NiIr4CuGa2 (P4/mmm) by r2SCAN meta-GGA -> modulus of the copper nuclear quadrupole coupling e²Qq/h 3.03 MHz, highest NQR transition frequency for Cu 1.52 MHz
Mg14NiAlO16 (Pmmm, no. 47) by r²SCAN+U -> modulus of the aluminum nuclear quadrupole coupling e²Qq/h 17.5 MHz, highest NQR transition frequency for Al 5.07 MHz
CuCoFeF6 (P42nm) by r²SCAN+U -> modulus of the cobalt nuclear quadrupole coupling e²Qq/h 94.5 MHz, highest NQR transition frequency for Co 20.0 MHz, iron electric field gradient (Vzz) 13.7 ×10²¹ V/m², Fe-site field-gradient asymmetry parameter 0.11
RbK2HgF6 (P2_1/c, no. 14) by r2SCAN meta-GGA -> modulus of the potassium nuclear quadrupole coupling e²Qq/h 3.11 MHz, highest NQR transition frequency for K 1.68 MHz
SrPdAgGa2 (P4/nmm, no. 129) by r2SCAN meta-GGA -> modulus of the palladium nuclear quadrupole coupling e²Qq/h 98.4 MHz, highest NQR transition frequency for Pd 29.5 MHz, silver electric field gradient (Vzz) -1.94 ×10²¹ V/m², Ag-site field-gradient asymmetry parameter 0.00
Sc3RuRh2Ga3 (P-62m, no. 189) by r2SCAN meta-GGA -> modulus of the ruthenium nuclear quadrupole coupling e²Qq/h 79.9 MHz, highest NQR transition frequency for Ru 24.0 MHz, rhodium electric field gradient (Vzz) 9.32 ×10²¹ V/m², Rh-site field-gradient asymmetry parameter 0.00, gallium electric field gradient (Vzz) 5.01 ×10²¹ V/m², Ga-site field-gradient asymmetry parameter 0.74
La2Ru2Zn3 (C2/m) by r2SCAN meta-GGA -> modulus of the ruthenium nuclear quadrupole coupling e²Qq/h 163 MHz, highest NQR transition frequency for Ru 43.9 MHz
MgCoAs (Pnma) by r2SCAN meta-GGA -> modulus of the cobalt nuclear quadrupole coupling e²Qq/h 43.3 MHz, highest NQR transition frequency for Co 8.67 MHz, arsenic electric field gradient (Vzz) 4.23 ×10²¹ V/m², As-site field-gradient asymmetry parameter 0.58, modulus of the arsenic nuclear quadrupole coupling e²Qq/h 31.8 MHz, highest NQR transition frequency for As 16.8 MHz
LaY2AlN (P4/mmm, no. 123) by r2SCAN meta-GGA -> modulus of the nitrogen nuclear quadrupole coupling e²Qq/h 0.694 MHz, highest NQR transition frequency for N 0.520 MHz
K2LaCdF8 (Pmmm, no. 47) by r2SCAN meta-GGA -> modulus of the lanthanum nuclear quadrupole coupling e²Qq/h 36.9 MHz, highest NQR transition frequency for La 7.10 MHz, cadmium electric field gradient (Vzz) -5.99 ×10²¹ V/m², Cd-site field-gradient asymmetry parameter 0.56
SrScO(BO3) (Pnma, no. 62) by r2SCAN meta-GGA -> modulus of the scandium nuclear quadrupole coupling e²Qq/h 26.9 MHz, highest NQR transition frequency for Sc 5.75 MHz, boron electric field gradient (Vzz) 2.71 ×10²¹ V/m², B-site field-gradient asymmetry parameter 0.15, modulus of the boron nuclear quadrupole coupling e²Qq/h 2.66 MHz, highest NQR transition frequency for B 1.33 MHz
C13H15CuN3O6S (P-1, no. 2) by r²SCAN+rVV10 -> modulus of the sulfur nuclear quadrupole coupling e²Qq/h 2.05 MHz, highest NQR transition frequency for S 1.13 MHz
Sc4MgPd2Zn (R-3m, no. 166) by r2SCAN meta-GGA -> modulus of the palladium nuclear quadrupole coupling e²Qq/h 9.33 MHz, highest NQR transition frequency for Pd 2.80 MHz, zinc electric field gradient (Vzz) 1.80 ×10²¹ V/m², Zn-site field-gradient asymmetry parameter 0.00, modulus of the zinc nuclear quadrupole coupling e²Qq/h 5.31 MHz, highest NQR transition frequency for Zn 1.59 MHz
ScCu (Pnma, no. 62) by r2SCAN meta-GGA -> modulus of the copper nuclear quadrupole coupling e²Qq/h 27.7 MHz, highest NQR transition frequency for Cu 14.1 MHz
La2MnRh3Sn4 (P-4m2, no. 115) by r2SCAN meta-GGA -> modulus of the manganese nuclear quadrupole coupling e²Qq/h 4.29 MHz, highest NQR transition frequency for Mn 1.27 MHz
LaMg5Ni (Cmcm) by r2SCAN meta-GGA -> modulus of the nickel nuclear quadrupole coupling e²Qq/h 26.1 MHz, highest NQR transition frequency for Ni 13.2 MHz
Ca3GeO (Pnma) by r2SCAN meta-GGA -> modulus of the oxygen nuclear quadrupole coupling e²Qq/h 0.038 MHz, highest NQR transition frequency for O 0.010 MHz
GdTa6Cl18 (R-3, no. 148) by r²SCAN+rVV10 -> modulus of the tantalum nuclear quadrupole coupling e²Qq/h 1250 MHz, highest NQR transition frequency for Ta 268 MHz
Sc4Bi2N (I4/mmm) by r2SCAN meta-GGA -> modulus of the nitrogen nuclear quadrupole coupling e²Qq/h 0.723 MHz, highest NQR transition frequency for N 0.543 MHz
Ca2Pt3GaSi4 (P-4m2, no. 115) by r2SCAN meta-GGA -> modulus of the gallium nuclear quadrupole coupling e²Qq/h 25.5 MHz, highest NQR transition frequency for Ga 12.8 MHz
Sr2Au6GaSi (R-3m) by r2SCAN meta-GGA -> modulus of the gallium nuclear quadrupole coupling e²Qq/h 21.8 MHz, highest NQR transition frequency for Ga 10.9 MHz, silicon electric field gradient (Vzz) 2.14 ×10²¹ V/m², Si-site field-gradient asymmetry parameter 0.00
CsK2CuS2 (Pnnm, no. 58) by r²SCAN+rVV10 -> modulus of the potassium nuclear quadrupole coupling e²Qq/h 1.50 MHz, highest NQR transition frequency for K 0.766 MHz, copper electric field gradient (Vzz) -10.7 ×10²¹ V/m², Cu-site field-gradient asymmetry parameter 0.04, modulus of the copper nuclear quadrupole coupling e²Qq/h 56.9 MHz, highest NQR transition frequency for Cu 28.5 MHz
LaSc2Cu2Ga2 (R-3m, no. 166) by r2SCAN meta-GGA -> modulus of the scandium nuclear quadrupole coupling e²Qq/h 11.0 MHz, highest NQR transition frequency for Sc 2.37 MHz, copper electric field gradient (Vzz) 3.88 ×10²¹ V/m², Cu-site field-gradient asymmetry parameter 0.00, modulus of the copper nuclear quadrupole coupling e²Qq/h 20.6 MHz, highest NQR transition frequency for Cu 10.3 MHz
NaCaPuBr6 (P-31c) by r²SCAN+U -> modulus of the calcium nuclear quadrupole coupling e²Qq/h 0.360 MHz, highest NQR transition frequency for Ca 0.077 MHz, bromine electric field gradient (Vzz) -10.5 ×10²¹ V/m², Br-site field-gradient asymmetry parameter 0.48, modulus of the bromine nuclear quadrupole coupling e²Qq/h 78.2 MHz, highest NQR transition frequency for Br 40.6 MHz